Calculations on holes in 2H-LiNbS2 [P63/mmc] with HSE06 with spin–orbit coupling yield a maximum PF/τ at 900 K with a Seebeck coefficient of at least 100 μV/K in magnitude of 29 ×10¹⁰ W/(m K² s).